BaSrTiSe4 (space group P21/m) by DFT-HSE06 -> calculated minimum direct energy gap 2.693 eV
Na2Se3Si (space group P21/c, monoclinic), same cell size and shape as Ag2SiSe3 by DFT-HSE06 -> calculated minimum direct energy gap 3.384 eV
C2N2Se3 (space group Pnma, orthorhombic) by GW (G₀W₀@r2SCAN) -> calculated minimum direct energy gap 3.979 eV
ordered BaSe0.5Te0.5 (space group P4/nmm, tetragonal) by DFT-HSE06 -> calculated minimum direct energy gap 2.358 eV